r²SCAN predicts that Mg4Rh4Pd3P6 (#223) has a density of 6.77 g/cm³, an energy above competing phases of 58 meV/atom, a cohesive energy of 4.32 eV/atom and a states at Fermi level of 0.42 per eV per atom.
r²SCAN predicts that Cu2Ge5Se12 (I-4) has a largest atomic moment of 0.33 μB, a magnetisation of 0.00 T, a size of the spin polarisation at Fermi level of 0.0 % and a lead of parallel spins over the best other order of -1 meV per magnetic atom.
VASP (PBEsol with hybrid band edges) predicts that ZnO doped to 10^15.6 cm⁻³ with lithium, grown at 700 °C in 10^0 bar of hydrogen with the anion chemical potential a fraction 1 of the way from the anion-poor to the anion-rich limit, and subsequently annealed at 700 °C (remark: hydrogen from H2 or its compound with the anion, whichever gives it the lower chemical potential) has an acceptor level of 0.400 eV.
VASP (PBEsol) predicts that silicon doped with 3×10¹³ cm⁻³ of aluminum at a strain of +0.55% has a binding energy of 38.1 meV, a rms radius of 2.76 nm and a freeze-out temperature of 50.0 K.
r²SCAN gives Zr4Cu7Al4 (P-43m) an energy above competing phases of 31 meV/atom and a states at Fermi level of 0.34 per eV per atom.
r2SCAN+rVV10 gives YSbSe (Imm2) (no spin) a calculated band gap of 0.00 eV.
PBE gives tetragonal Zr2Fe (211) (no spin) a surface energy of 1.78 J/m².
r²SCAN gives PtCu (100) (#221) a surface energy of 2.10 J/m².
r²SCAN gives Li4TaN3 (#73) a formation energy of -1.05 eV per atom.
VASP (PBEsol with hybrid band edges) gives zinc-doped InAs containing 47 mol% GaAs, with a dopant concentration of 10^19.3 cm⁻³, after growth in 10^−1 bar of hydrogen at 600 °C and anion share 0.9 followed by annealing at 400 °C a log10 of the holes per cm³ of 19.29, an acceptor level of 0.0190 eV, a log10 of the compensating charge per cm³ of 17.67, a log10 of the solubility per cm³ of 19.50 and a supersaturation of -0.0651 eV.
Our DFT code (PBEsol) gives Si: silicon with 1 B and 3 N added, and 3 Si removed, structure 5ab357 an energy from the start of 0.09 eV.
HSE06 predicts that LiMgH3 (#148) has a calculated least direct gap of 5.23 eV.